Calculated properties

formula, symmetry, case, method, remark, result
Zr2Ti2VN5, Imm2, "(010)-oriented surface, d_slab = 6.5 Å", LDA, -, magnetic moment 0.00 μ_B/atom
TaGa2Al, I-4m2, -, PET-OMat-S (machine-learned potential), -, shear modulus (VRH average) 79.38 GPa; Hill-averaged Young's modulus 198.6 GPa; C11 225.6 GPa; C12 127.5 GPa; C13 59.38 GPa; C33 255.9 GPa
Ta2NbWC4, P3m1, "Bi on the Ta site (Bi(Ta)) (site 2 of 2), site fraction 1/8", PBEsol, -, density of electronic states g(E) within roughly 0.4 eV on either side of the Fermi level 0.273 states/eV per atom
TiTaAl4, Amm2, -, PBEsol, -, lattice parameter along the a axis 3.967 Å; lattice constant b 3.897 Å; c-axis lattice parameter 12.13 Å; density 5.961 g/cc; avg. NN distance rNN 2.705 Å; shortest nearest-neighbor distance 2.692 Å
C54 TiSi2, Fddd, "(001) surface, 10.6 Å film", PBE, -, density of electronic states g(E) within roughly 0.2 eV on either side of the Fermi level 0.586 states/eV per atom
ordered Ga0.75Al0.25P, P-4m2, "neutral vacant Al site (Va(Al)), 32-atom host supercell, chemical potentials taken from the elemental phases", PBE, -, E_form 4.63 eV
MgPdO2, R-3m, -, PBEsol, -, mean atomic volume 10.3 Å³ per atom
Au2Cu, P-3m1, "(0001) surface, 6.6 Å film", PBEsol, -, surface energy σ 0.83 J m⁻²
ordered PtSe1.5S0.5, -, sheet, HSE06@PBE, -, electron affinity (EA) 4.22 eV
Cr3GeN, P-421m, "(100)-oriented surface, d_slab = 7.9 Å", PBE, doubtful, avg. NN distance rNN 1.993 Å; distance between the top and bottom atomic planes of the slab 6.617 Å; shortest nearest-neighbor distance 1.798 Å
Ag2InGaSe4, I-4, "neutral vacant Se site (Va(Se)), 32-atom host supercell, chemical potentials taken from the elemental phases", PET-OMat-S+D3(BJ) (machine-learned potential), -, E_form 2.08 eV
ScAl5N6, C2/m, "(010)-oriented surface, d_slab = 13.2 Å", PBEsol, -, calculated Eg^dir 0.892 eV